Simulation summary

[MS0] Mg2Ga (P63/mmc), magnesium-site lithium, 1 out of 36 (remark: doubtful: it includes the strain energy of another functional's geometry): energy of substitution = -0.08 eV
[mBEEF] Ba5Bi2OSe (P4/mmm), selenium-site antimony, 1 out of 4 (remark: doubtful: it includes the strain energy of another functional's geometry): energy of substitution = 2.40 eV
[HSE06 hybrid DFT] Au3O4 (P21/c), gold-site palladium (site 2 of 2), 1 out of 12 (remark: doubtful: it includes the strain energy of another functional's geometry): energy of substitution = -1.87 eV
[r2SCAN meta-GGA] SiO2 (Cc), Ag substituting for Si (site 2 of 2), 1 in 12 (remark: doubtful: the cell isn't fully relaxed): energy of substitution = 12.97 eV
[r²SCAN+rVV10] eta-Fe5Si3, iron-site molybdenum (15-fold site), 1 out of 20 (remark: doubtful: the cells may differ in a second way, such as a distortion that only some of them made, so their differences needn't come from the stated change): energy of substitution = -0.16 eV
[DFT-LDA] FePd2O6, palladium-site platinum in a sheet, 1 out of 8 (remark: doubtful: it includes the strain energy of another functional's geometry): energy of substitution = -0.16 eV
[SevenNet-0 (machine-learned potential)] SrAcO2I (I4mm), iodine-site bromine, 1 out of 5: energy of substitution = -0.44 eV
[optPBE-vdW] Hf5Si4 (P41212), Ta substituting for Hf (6-fold site), 1 in 20 (remark: doubtful: it includes the strain energy of another functional's geometry): energy of substitution = 0.13 eV
[r2SCAN meta-GGA] copper(I) tetracyanoborate (CuBC4N4) (P-43m), carbon-site chlorine, 1 out of 16: energy of substitution = 2.74 eV
[DFT (PBEsol)] Pt2B (P63/mmc), platinum-site nickel, 1 out of 16: energy of substitution = 0.08 eV
[DFT (PBEsol)] SnGe3Si6 (I-4m2), Ga substituting for Si (next to 2 Ge and 2 Si), 1 in 30 (remark: doubtful): energy of substitution = 0.13 eV
[HSE06 hybrid DFT] GaAl2P2Sb (Imm2), antimony-site bismuth, 1 out of 5 (remark: doubtful: it includes the strain energy of another functional's geometry): energy of substitution = 0.67 eV
[r2SCAN meta-GGA] Mn2FeMoO6 (R3), oxygen-site nitrogen (site 1 of 2), 1 out of 24 (remark: doubtful: the cell isn't fully relaxed): energy of substitution = 2.47 eV
[r2SCAN meta-GGA] Ti3SnO8 (P2), oxygen-site nitrogen (site 2 of 4), 1 out of 32: energy of substitution = 5.08 eV
[HSE06 hybrid DFT] Ir4Si5 (P21/m), iridium-site tin (next to 3 Ir and 7 Si), 1 out of 16 (remark: doubtful: it includes the strain energy of another functional's geometry): energy of substitution = 4.80 eV
[DFT (PBEsol)] SrPtAl6 (P4/mmm), platinum-site copper, 1 out of 4: energy of substitution = 2.26 eV